{"compound": "MoSi", "space_group": "P2_13", "method": "r2SCAN+rVV10", "D(E) averaged from about 0.2 eV below to about 0.2 eV above EF [states/eV per atom]": 0.622}
{"compound": "AuGaTe2", "space_group": "R-3m", "method": "DFT-PBE", "D(E) averaged from about 0.2 eV below to about 0.2 eV above EF [states/eV per atom]": 0.520, "average Fermi velocity [10⁵ m/s]": 8.261}
{"compound": "SiPb", "space_group": "P6_3/mmc", "method": "DFT-PBEsol", "D(E) averaged from about 0.2 eV below to about 0.2 eV above EF [states/eV per atom]": 0.558, "modulus of rigidity (Hill average) [GPa]": 18.66, "aggregate Young's modulus Y (VRH) [GPa]": 50.48, "C11 [GPa]": 67.19, "C12 [GPa]": 45.98, "C13 [GPa]": 50.86}
{"compound": "manganese monoantimonide", "space_group": "P6_3/mmc", "system": "at 7.5 GPa", "method": "DFT (LDA)", "D(E) averaged from about 0.2 eV below to about 0.2 eV above EF [states/eV per atom]": 1.305, "average Fermi velocity [10⁵ m/s]": 2.283, "spin polarization near the Fermi level [%]": -58.59}
{"compound": "Ti5Nb", "space_group": "Pmm2", "system": "-2% biaxial strain in the (001) plane", "method": "DFT-PBE", "D(E) averaged from about 0.2 eV below to about 0.2 eV above EF [states/eV per atom]": 1.190, "elastic strain energy [meV atom⁻¹]": 9.675, "avg. in-plane stress (+ = tension) [GPa]": -4.656}
{"compound": "RuIrSi4", "space_group": "P4/mmm", "system": "+2% biaxial strain in the (110) plane", "method": "DFT-PBE", "D(E) averaged from about 0.2 eV below to about 0.2 eV above EF [states/eV per atom]": 0.560, "elastic strain energy [meV atom⁻¹]": 3.775, "avg. in-plane stress (+ = tension) [GPa]": 2.292}
{"compound": "TaW", "space_group": "Cmmm", "system": "-2.25% uniaxial strain along [001], other dimensions held", "method": "DFT-PBEsol", "D(E) averaged from about 0.2 eV below to about 0.2 eV above EF [states/eV per atom]": 0.706, "average Fermi velocity [10⁵ m/s]": 6.708, "elastic strain energy [meV atom⁻¹]": 10.46, "σ_uniaxial (tensile > 0) [GPa]": -9.362}
{"compound": "iron dichloride", "space_group": "P4_2/mnm", "system": "-2.4% biaxial strain in the (001) plane", "method": "LAK", "remark": "not the ground state", "D(E) averaged from about 0.2 eV below to about 0.2 eV above EF [states/eV per atom]": 1.212, "spin polarization near the Fermi level [%]": -100, "maximum site-projected spin moment [Bohr magnetons]": 3.657, "experiment": "unstrained FeCl2 (hexagonal, R-3m): ordered moment 4.4 μB (for Fe, neutron diffraction)"}
{"compound": "Co2Ni", "space_group": "P-3m1", "method": "rSCAN", "D(E) averaged from about 0.2 eV below to about 0.2 eV above EF [states/eV per atom]": 0.872, "average Fermi velocity [10⁵ m/s]": 3.560, "spin polarization near the Fermi level [%]": -69.77, "maximum site-projected spin moment [Bohr magnetons]": 1.836}
{"compound": "Na2Al2SiAs", "space_group": "P4mm", "method": "revPBE", "remark": "doubtful", "D(E) averaged from about 0.2 eV below to about 0.2 eV above EF [states/eV per atom]": 0.284}
{"compound": "TaNb2C3", "space_group": "P-3m1", "method": "LAK", "D(E) averaged from about 0.2 eV below to about 0.2 eV above EF [states/eV per atom]": 0.322}
{"compound": "copper(I) gallium oxide", "space_group": "Cmc2_1", "system": "+1.5% biaxial strain in the (010) plane", "method": "rev-vdW-DF2", "remark": "doubtful", "D(E) averaged from about 0.2 eV below to about 0.2 eV above EF [states/eV per atom]": 0.178}
{"compound": "indium monoantimonide", "space_group": "Pmmn", "method": "WC", "D(E) averaged from about 0.2 eV below to about 0.2 eV above EF [states/eV per atom]": 0.444, "average Fermi velocity [10⁵ m/s]": 10.37}
{"compound": "In3BP4", "space_group": "Pmmm", "method": "RPBE", "remark": "doubtful: it relaxed to a cell whose proportions differ from the given one's by over 8%", "D(E) averaged from about 0.2 eV below to about 0.2 eV above EF [states/eV per atom]": 0.450}
{"compound": "CoNiB", "space_group": "Ima2", "method": "DFT-PBEsol", "D(E) averaged from about 0.2 eV below to about 0.2 eV above EF [states/eV per atom]": 1.051, "spin polarization near the Fermi level [%]": -27.56, "maximum site-projected spin moment [Bohr magnetons]": 0.280}
{"compound": "PbSc2SnO6", "space_group": "P4/mmm", "method": "PBEsol+U", "D(E) averaged from about 0.2 eV below to about 0.2 eV above EF [states/eV per atom]": 0.737}
{"compound": "TiSiP2I2", "space_group": "Pm", "system": "at 2 GPa", "method": "r2SCAN+D3(BJ)", "D(E) averaged from about 0.2 eV below to about 0.2 eV above EF [states/eV per atom]": 0.266}
{"compound": "molybdenum mononitride", "space_group": "P6_3/mmc", "system": "+0.8% uniaxial strain along [0001]", "method": "DFT (LDA)", "D(E) averaged from about 0.2 eV below to about 0.2 eV above EF [states/eV per atom]": 0.384}
{"compound": "Hf2NbMoC4", "space_group": "R3m", "method": "DFT (LDA)", "D(E) averaged from about 0.2 eV below to about 0.2 eV above EF [states/eV per atom]": 0.327}
{"compound": "Fe6PtCo", "space_group": "P4/mmm", "system": "+1.5% biaxial strain in the (110) plane", "method": "MS2", "D(E) averaged from about 0.2 eV below to about 0.2 eV above EF [states/eV per atom]": 0.458, "spin polarization near the Fermi level [%]": -33.67, "maximum site-projected spin moment [Bohr magnetons]": 2.855}
{"compound": "TiPtCo2Si4", "space_group": "Pm", "method": "DFT-r2SCAN", "D(E) averaged from about 0.2 eV below to about 0.2 eV above EF [states/eV per atom]": 0.457}
{"compound": "fluorite-type LuH2", "space_group": "Fm-3m", "method": "MS2", "D(E) averaged from about 0.2 eV below to about 0.2 eV above EF [states/eV per atom]": 0.188, "average Fermi velocity [10⁵ m/s]": 7.403}
{"compound": "HfV", "space_group": "P-6m2", "system": "at 10 GPa", "method": "DFT-PBEsol", "D(E) averaged from about 0.2 eV below to about 0.2 eV above EF [states/eV per atom]": 1.428, "average Fermi velocity [10⁵ m/s]": 2.408, "spin polarization near the Fermi level [%]": 28.51, "maximum site-projected spin moment [Bohr magnetons]": 0.754}
{"compound": "IrNiSi4", "space_group": "R-3m", "system": "at 2.5 GPa", "method": "rev-vdW-DF2", "D(E) averaged from about 0.2 eV below to about 0.2 eV above EF [states/eV per atom]": 0.223}
{"compound": "germanium(II) telluride", "space_group": "P6_3/mmc", "method": "DFT-r2SCAN", "remark": "doubtful", "D(E) averaged from about 0.2 eV below to about 0.2 eV above EF [states/eV per atom]": 0.116}
{"compound": "NiHgPb4", "space_group": "I422", "method": "rSCAN", "D(E) averaged from about 0.2 eV below to about 0.2 eV above EF [states/eV per atom]": 0.471}
{"compound": "Ti2SiGe", "space_group": "Pmma", "system": "+4.5% biaxial strain in the (100) plane, other dimensions held", "method": "DFT (LDA)", "D(E) averaged from about 0.2 eV below to about 0.2 eV above EF [states/eV per atom]": 0.442, "elastic strain energy [meV atom⁻¹]": 44.25, "avg. in-plane stress (+ = tension) [GPa]": 8.878}
{"compound": "HfVSiGe", "space_group": "Pmm2", "system": "at 10 GPa", "method": "PW91", "D(E) averaged from about 0.2 eV below to about 0.2 eV above EF [states/eV per atom]": 0.482}
{"compound": "NiPtTe2", "space_group": "P-3m1", "system": "on the lattice of PdPtTe2", "method": "DFT-r2SCAN", "D(E) averaged from about 0.2 eV below to about 0.2 eV above EF [states/eV per atom]": 0.651, "average Fermi velocity [10⁵ m/s]": 4.843}
{"compound": "yttrium nickel borocarbide", "space_group": "I4/mmm", "method": "PW91", "D(E) averaged from about 0.2 eV below to about 0.2 eV above EF [states/eV per atom]": 0.486}
{"compound": "Hf3VCN3", "space_group": "I4mm", "system": "on the lattice of Hf3ZrCN3", "method": "DFT-r2SCAN", "D(E) averaged from about 0.2 eV below to about 0.2 eV above EF [states/eV per atom]": 0.482}
{"compound": "TiVCSi", "space_group": "R3m", "method": "DFT-r2SCAN", "D(E) averaged from about 0.2 eV below to about 0.2 eV above EF [states/eV per atom]": 0.793, "average Fermi velocity [10⁵ m/s]": 2.889}